DFT results

We ran r2SCAN+rVV10 with HSE06 band edges on P63mc MgTe(10-10) on R-3m Th3N4(0001) and found that its valence offset (film less substrate) is -0.447 eV and its conduction offset (film less substrate) is 0.431 eV. When the NbN (100)/monolayer GaSe contact is calculated with r2SCAN+rVV10, the unrelaxed work of separation is 0.862 J/m², the spacing is 2.78 Å, the work function of the contact is 3.15 eV and the change of vacuum level on adding the sheet is 0.551 eV. When the SiO₂ (110) [I4̄2d]/ScAlN₂ (010) [Pmc2₁] [wurtzite (10-10)] heterojunction, fit 3 is calculated with r2SCAN+rVV10 with HSE06 band edges, the valence offset (film less substrate) is -2.69 eV and the conduction offset (film less substrate) is 0.927 eV. We ran r2SCAN+rVV10 on Na₂O (111) [Fm3̄m] grown on MgBr₂ (0001) [P3̄m1] and found that its work of separation is 0.205 J/m², its shortest distance across is 3.39 Å and its interface dipole is -0.0263 eV.